Computed values

HSE gives Ba_Ga in β-gallium(III) oxide in No. 12 (tetrahedrally coordinated Ga site, charge state -1) (remark: its small supercell probably lowers the symmetry) an on-site force constant of Ba (softest direction) of 12.9 eV/Å², an on-site force constant of Ba (intermediate direction) of 15.9 eV/Å² and an on-site force constant of Ba (stiffest direction) of 17.5 eV/Å².